Simulation summary

We ran GW (G0W0 from PBE) on ordered Sc0.5Ga0.5N (space group P-4m2, tetragonal) and found that its calculated E_gap is 2.95 eV.